LAK ΔSCF on r2SCAN geometries gives a hydroxyl's O at interstitial H (charge -1; with two electrons trapped on metals) in amorphous In-Ga-Zn oxide (In:Ga:Zn = 1:2:1) (remark: a learned potential made the glass; without the cell's charged background, about 0.2 eV higher per unit of positive charge; some sites may ionize in a larger cell; most sites include a lasting rearrangement of the glass; most sites are probably less stable than at charge +1) a core-level O 1s binding-energy shift (relative to its element's mean in the defect-free film, mean over 16 sites) of 1.10 eV, a core-level O 1s binding-energy shift (relative to its element's mean in the defect-free film, lowest of 16 sites) of 0.05 eV, a core-level O 1s binding-energy shift (relative to its element's mean in the defect-free film, highest of 16 sites) of 2.05 eV, a core-level O 1s binding-energy shift (relative to its element's mean in the defect-free film, mean over the 3 sites where it's bonded to 1 Ga and 1 Zn) of 1.03 eV and a core-level O 1s binding-energy shift (relative to its element's mean in the defect-free film, mean over the 5 sites where it's bonded to 1 In and 1 Ga) of 0.89 eV.